Calculated properties

Co$_{2}$Fe$_{5}$Ni (R3m, no. 160) was studied in DFT (r2SCAN), where its density of states within about 0.4 eV of the Fermi level equals 0.681 states/eV per atom, its spin polarisation near the Fermi level equals -58.38 % and its largest spin moment on one atom equals 3.010 μB.
Pb substituting for In (4-fold site) in MgLa2Zn4In3 (C222) (1 in 9) was studied in SG4, where its density of states within about 0.4 eV of the Fermi level equals 0.375 states/eV per atom.
$\mathrm{Li_{Pd}}$ (4-fold site) in Ga$_{2}$Pd$_{7}$Sc (I4/mmm, no. 139) (14.3% Li doping) was studied in rSCAN, where its density of states within about 0.4 eV of the Fermi level equals 0.317 states/eV per atom.
Within hybrid DFT (HSE06), $\mathrm{Au_{Sc}}^{0}$ in Al$_{3}$AuSc$_{2}$ (R$\bar{3}$m, no. 166) (24-site supercell) is found to have a density of states within about 0.4 eV of the Fermi level of 0.493 states/eV per atom.
$\mathrm{Sn_{Zn}}$ in Mg$_{3}$Pd$_{2}$PtZn$_{3}$ (P$\bar{6}$2m, no. 189) (1 out of 9) was studied in BEEF-vdW, where its density of states within about 0.4 eV of the Fermi level equals 0.356 states/eV per atom.
Within DFT-PBEsol, $\mathrm{O_{i}}^{0}$ in SSc$_{2}$ (P4/nmm, no. 129) (24-site supercell) is found to have a density of states within about 0.4 eV of the Fermi level of 0.787 states/eV per atom.
Within DFT (r2SCAN), $\mathrm{Zn_{Ge}}$ in Ge$_{2}$Ta (P3$_{2}$12, no. 153) (1 out of 18) (remark: doubtful: the average over energy may be far from the value at the Fermi level itself, and can even change the other way) is found to have a density of states within about 0.4 eV of the Fermi level of 0.285 states/eV per atom.
Within r2SCAN+rVV10, $\mathrm{Ni_{Pd}}$ (next to 4 Pd and 8 V) in Pd$_{3}$V$_{2}$ (I4/mmm, no. 139) (1 out of 15) is found to have a density of states within about 0.4 eV of the Fermi level of 0.932 states/eV per atom.
Within r2SCAN-L, $\mathrm{Al_{Pt}}$ in PtTe$_{2}$ (P$\bar{3}$m1, no. 164) (1 out of 9) is found to have a density of states within about 0.4 eV of the Fermi level of 0.327 states/eV per atom.
Within v2-sregTM, $\mathrm{V_{Si}}^{0}$ in IrSiY (Pnma, no. 62) (24-site supercell) is found to have a density of states within about 0.4 eV of the Fermi level of 0.496 states/eV per atom.
Pd7InBi2Te2 (I4/mmm) was studied in DFT-PBEsol, where its density of states within about 0.4 eV of the Fermi level equals 0.406 states/eV per atom.
Within hybrid DFT (HSE06), a neutral N vacancy (site 1 of 3) in Hf3Zr3CN3 (Cm) (30-atom cell) is found to have a density of states within about 0.4 eV of the Fermi level of 0.373 states/eV per atom.